DFT results

Compound	Case	Theory	Remark	Thermodynamically stable charge state with E_F at the valence band maximum of amorphous In3GaZn2O8 [e]	Charge state of lowest formation energy at the conduction band minimum of amorphous In3GaZn2O8 [e]
In-deficient site (V_In) with 2 H added, close to the a-HfO2/a-In3GaZn2O8 interface	3.2 Å into the amorphous In3GaZn2O8 from interface 1	HSE06 hybrid DFT	one site in one model; shallow levels aren't counted; the passivant doesn't stay bonded at the defect; includes a wider rearrangement of the stack	3	-1